Computed values

compound  symmetry  theory  effective density of valence states at 300 K [per cm³]  distance to the next valence band of its spin [eV]  distance to the valence top of the other spin [eV]
Mn₂Cu₂O₇  Fdd2  r2SCAN+U  4.2e+20  0.00  0.20